DFT results

Calculations on P on a Si site at the Si-terminated NiSi2(111)/O-terminated α-quartz SiO2(0001) coincidence interface (optimal segregation site, A = 0.88 nm² per solute, coincidence lattice of 7:4 surface meshes, azimuthal rotation 19.1°, SiO2 strained by 2.4% and 2.4%) with DFT (r2SCAN) (remark: an idealized interface, with no sites tried inside the SiO2; the partner has distorted) yield a nearest Ni neighbor distance of the P solute of 2.35 Å, a nearest Si neighbor distance of the P solute of 2.37 Å, a nearest O neighbor distance of the P solute of 2.99 Å, a P solute charge from Bader analysis of -1.30 e and a site volume of the P solute from Voronoi tessellation of 16.5 Å³.